Simulation summary

Crystal & Symmetry & System & Theory & Remark & Substitutional energy [eV] \\
\hline
Hf$_4$CN$_2$ & I$\bar{4}$m2 & O substituting for N (O$_{\mathrm{N}}$) (site 1 of 2), on 1 of 10 sublattice sites & GGA-PBE & doubtful: it includes the strain energy of another functional's geometry & -1.59 \\
Ge$_3$As$_4$ & P31c & O substituting for As (O$_{\mathrm{As}}$) (site 2 of 4), on 1 of 16 sublattice sites & SevenNet-l3i5 (machine-learned potential) & - & -1.50 \\
B1 NaCl & - & Br substituting for Cl (Br$_{\mathrm{Cl}}$), on 1 of 16 sublattice sites & MACE-MPA-0 (machine-learned potential) & - & 0.45 \\
Cd$_4$Se$_3$Te & P3m1 & I substituting for Se (I$_{\mathrm{Se}}$) (site 1 of 3), (0001)-oriented, in-plane biaxial strain of +2.4%, 1 of 12 sites doped & GGA-PBE & - & 0.53 \\
InAlMg$_2$ & P2/m & Zn substituting for Al (Zn$_{\mathrm{Al}}$), on 1 of 8 sublattice sites & r2SCAN+rVV10 & - & -0.05 \\
Al$_4$RhCo$_3$ & Im$\bar{3}$m & In substituting for Al (In$_{\mathrm{Al}}$), on 1 of 16 sublattice sites & PW91 & doubtful: it includes the strain energy of another functional's geometry & 2.22 \\
4H-SiC & - & N substituting for C (N$_{\mathrm{C}}$) (site 2 of 2), on 1 of 16 sublattice sites & r²SCAN & doubtful: it includes the strain energy of another functional's geometry & 0.22 \\
tetragonal WSi$_2$ & - & Mo substituting for W (Mo$_{\mathrm{W}}$), (001)-oriented, in-plane biaxial strain of -3.6%, 1 of 9 sites doped & GGA-PBEsol & - & -0.53 \\
anatase (TiO$_2$) & - & Nb substituting for Ti (Nb$_{\mathrm{Ti}}$), on 1 of 10 sublattice sites & revPBE & doubtful: it includes the strain energy of another functional's geometry & 1.39 \\
W2Se3Te & P3m1 & P substituting for Te, 1 in 4 & PET-OMat-S+D3(BJ) (machine-learned potential) & - & -0.16 \\
Zn$_2$CdMgO$_4$ & P3m1 & N substituting for O (N$_{\mathrm{O}}$) (next to 4 Zn), on 1 of 16 sublattice sites & SevenNet-0 (machine-learned potential) & - & 4.17 \\
KMgAs & Pmmn & Bi substituting for Mg, under -3% of biaxial strain in the (100) plane (on the ordered crystal's own axes), 1 in 8 & GGA-PBE & - & 2.92 \\
infinite-layer CuCaO$_2$ & - & In substituting for Cu (In$_{\mathrm{Cu}}$), on 1 of 8 sublattice sites & PET-OMAD-S (machine-learned potential) & - & -0.34 \\
TaWTiC$_3$ & I4mm & Zr substituting for Ta (Zr$_{\mathrm{Ta}}$), on 1 of 5 sublattice sites & PET-OMAD-S (machine-learned potential) & - & -0.50 \\
α-Ge$_3$N$_4$ & - & C substituting for N (C$_{\mathrm{N}}$) (site 3 of 4), on 1 of 16 sublattice sites & DFT-LDA & doubtful: it includes the strain energy of another functional's geometry & 3.03 \\
Ta$_2$Se$_8$I & I422 & Te substituting for I (Te$_{\mathrm{I}}$), on 1 of 4 sublattice sites & GGA-PBE & doubtful: it includes the strain energy of another functional's geometry & 1.35 \\
Al$_2$SeS & - & I substituting for Se (I$_{\mathrm{Se}}$) in a sheet, on 1 of 9 sublattice sites & GGA-PBEsol & - & 1.51 \\
Ga3AlN3P & P3m1 & Hg substituting for Ga (site 3 of 3), 1 in 12 & GGA-PBEsol & - & 2.13 \\
ZnCd$_3$SeS$_3$ & Pmm2 & As substituting for S (As$_{\mathrm{S}}$) (next to 3 Cd and 1 Zn), on 1 of 12 sublattice sites & GGA-PBE & - & 2.25 \\
CdY$_2$S$_4$ & I4$_1$/amd & In substituting for Cd (In$_{\mathrm{Cd}}$), on 1 of 4 sublattice sites & AM05 & doubtful: it includes the strain energy of another functional's geometry & 0.46 \\
W$_2$Nb$_2$S$_5$Se$_3$ & P3m1 & As substituting for S (As$_{\mathrm{S}}$) (site 1 of 5), on 1 of 15 sublattice sites & PET-MAD-S 1.6 (machine-learned potential) & doubtful: it includes the strain energy of another functional's geometry & 1.89 \\
TaW3Se4Te4 & P3m1 & Sb substituting for Te (site 2 of 4), 1 in 12 & DFT-LDA & doubtful: it includes the strain energy of another functional's geometry & 1.19 \\
GaSe & - & Zn substituting for Ga (Zn$_{\mathrm{Ga}}$) in a sheet, on 1 of 18 sublattice sites & MACE-MPA-0 (machine-learned potential) & - & 0.22 \\
CuZrSiAs & P4/nmm & Ta substituting for Zr (Ta$_{\mathrm{Zr}}$), on 1 of 8 sublattice sites & DFT-LDA & doubtful: it includes the strain energy of another functional's geometry & 1.64 \\
Sr$_2$NCl & R$\bar{3}$m & C substituting for N (C$_{\mathrm{N}}$), (0001)-oriented, in-plane biaxial strain of +1%, 1 of 7 sites doped & r2SCAN+D3(BJ) & doubtful: it includes the strain energy of another functional's geometry & 3.87 \\
Sn2Si4C5Ge & Pm & Bi substituting for Sn (4-fold site), 1 in 4 & GGA-PBEsol & - & 0.82 \\
ZnBeO$_2$ & I$\bar{4}$2d & Ag substituting for Zn (Ag$_{\mathrm{Zn}}$), on 1 of 10 sublattice sites & PBE+D3(BJ) & doubtful: it includes the strain energy of another functional's geometry & 3.83 \\
Ti$_3$LiS$_6$ & P$\bar{3}$m1 & Se substituting for S (Se$_{\mathrm{S}}$) (site 2 of 3), on 1 of 18 sublattice sites & GGA-PBEsol & doubtful: it includes the strain energy of another functional's geometry & 0.44 \\
NiPdGeSi & Pm & Pb substituting for Ge (Pb$_{\mathrm{Ge}}$) (next to 2 Ge, 2 Ni and 4 Pd), on 1 of 8 sublattice sites & PET-OMAD-S (machine-learned potential) & - & 1.25 \\
ZrHfN & Pmn2$_1$ & C substituting for N (C$_{\mathrm{N}}$), on 1 of 8 sublattice sites & GGA-PBEsol & - & 2.04 \\
Li4Rh2HgSi & R3m & In substituting for Si, 1 in 4 & MS2 & doubtful: it includes the strain energy of another functional's geometry & 0.39 \\
SiCO$_4$ & P2$_1$ & Al substituting for C (Al$_{\mathrm{C}}$), on 1 of 4 sublattice sites & GGA-PBEsol & - & -4.22 \\